Computed values

r2SCAN + SOC gives ThP4O12 (P-1) a r2SCAN gap with the coupling of 5.95 eV.
r2SCAN + SOC predicts that C8H13Cl2N5O4Zn (P-1) has a r2SCAN gap with the coupling of 3.54 eV.